First-principles data

BiGa<sub>2</sub>Sb (I-42d, no. 122) was studied in r²SCAN (remark: without LO-TO splitting), where its maximum zone-center phonon frequency (no LO-TO splitting) equals 213 cm⁻¹.
CuZnZr<sub>2</sub> (P4/mmm, no. 123) (at the lattice parameters of Zr<sub>2</sub>AuZn) was studied in HSE12s (remark: without LO-TO splitting), where its maximum zone-center phonon frequency (no LO-TO splitting) equals 156 cm⁻¹.
Al<sub>3</sub>BaPt (I4mm, no. 107) (at the lattice parameters of BaPtSi<sub>3</sub>) was studied in HSE06 (remark: without LO-TO splitting), where its maximum zone-center phonon frequency (no LO-TO splitting) equals 357 cm⁻¹.
Within PET-MAD-S 1.6 (machine-learned potential), ScInTeS5 (P1) (remark: without LO-TO splitting) is found to have a maximum zone-center phonon frequency (no LO-TO splitting) of 377 cm⁻¹.